- La3Pt4Ga2 in C2/m: r²SCAN bandwidth of hyperbolic dispersion 0.00 eV, average imaginary part of the interband relative permittivity (800–2500 nm) 39
- Zr8NiCu3 in #123: r²SCAN bandwidth of hyperbolic dispersion 0.00 eV, average imaginary part of the interband relative permittivity (800–2500 nm) 47
- La3Pd4Zn4 in #12: r²SCAN bandwidth of hyperbolic dispersion 0.00 eV, average imaginary part of the interband relative permittivity (800–2500 nm) 42
- MnRhO4 in #65: r2SCAN+U bandwidth of hyperbolic dispersion 0.19 eV, average imaginary part of the interband relative permittivity (800–2500 nm) 4.3
- Rh6In2C in P4/mmm: r²SCAN bandwidth of hyperbolic dispersion 0.00 eV, average imaginary part of the interband relative permittivity (800–2500 nm) 42
- YMgPt2Ga4 in #38: r²SCAN bandwidth of hyperbolic dispersion 0.00 eV, average imaginary part of the interband relative permittivity (800–2500 nm) 35
- Ni5Ga3Si2 in Cmcm: r²SCAN bandwidth of hyperbolic dispersion 0.00 eV, average imaginary part of the interband relative permittivity (800–2500 nm) 29
- KPt2Pb2 in #12: r²SCAN bandwidth of hyperbolic dispersion 0.00 eV, average imaginary part of the interband relative permittivity (800–2500 nm) 31
- Sr3Mg2In4 in #12: r²SCAN bandwidth of hyperbolic dispersion 0.00 eV, average imaginary part of the interband relative permittivity (800–2500 nm) 30
- Rh5Te8 in P-3m1: r²SCAN bandwidth of hyperbolic dispersion 0.00 eV, average imaginary part of the interband relative permittivity (800–2500 nm) 33
- Y2CuZn2 in #12: r²SCAN bandwidth of hyperbolic dispersion 0.00 eV, average imaginary part of the interband relative permittivity (800–2500 nm) 47
- TaNi9Ge2 in #123: r²SCAN bandwidth of hyperbolic dispersion 0.00 eV, average imaginary part of the interband relative permittivity (800–2500 nm) 52
- Y4PtPS2 in P2/m: r²SCAN bandwidth of hyperbolic dispersion 0.00 eV, average imaginary part of the interband relative permittivity (800–2500 nm) 19
- Ti2Nb2Co in #139: r²SCAN bandwidth of hyperbolic dispersion 0.00 eV, average imaginary part of the interband relative permittivity (800–2500 nm) 55
- hexagonal ThMg2: r²SCAN bandwidth of hyperbolic dispersion 0.00 eV, average imaginary part of the interband relative permittivity (800–2500 nm) 66
- Pd3Bi2Se in C2/c: r²SCAN bandwidth of hyperbolic dispersion 0.00 eV, average imaginary part of the interband relative permittivity (800–2500 nm) 62